DFT results

| Crystal | Space group | Theory | E_coh (DMC) [eV per atom] |
|---|---|---|---|
| monoclinic RbBa2I5 | P21/c | diffusion Monte Carlo on cohesion (with LDA's fixed nodes) | 3.50 |
| trigonal SrMg2P2 | P-3m1 | diffusion Monte Carlo on cohesion (with LDA's fixed nodes) | 3.38 |